DFT results

Crystal	Case	Method	Remark	ΔEB(O 1s, initial state) with respect to the pristine-film O average [eV]	O 1s binding energy shift without final-state effects, relative to the same atom in the absence of the defect [eV]
amorphous InGaZnO4 cooled from the melt at 3 K/ps	O atom (bonded to 3 In; 2.77 Å from the defect) at an O vacancy holding one H (charge -1; as H on metal; the missing O was bonded to 2 In and 1 Ga; nearest metals Ga at 1.7 Å, In at 1.8 Å, In at 2.2 Å, Ga at 3.3 Å and Zn at 3.5 Å)	DFT-r2SCAN	not checked against measurements; a learned potential made the glass; it may ionize in a larger cell; metals trap two of the electrons, and in HSE06 such forms are almost never as stable as charge +1; without the cell's charged background, about 0.2 eV higher per unit of positive charge; with the core hole its sign may differ	-0.30	0.16